DFT results

Compound; Space group; Functional; Remark; Energy of mixing from NiCl2 and NiBr2 in the P21/c structure [meV/atom]
ordered NiBr1.25Cl0.75; P1; Hartree-Fock; doubtful: it includes the strain energy of another functional's geometry; 0.123
ordered NiBr0.5Cl1.5; P1; r2SCAN+rVV10; -; 3.076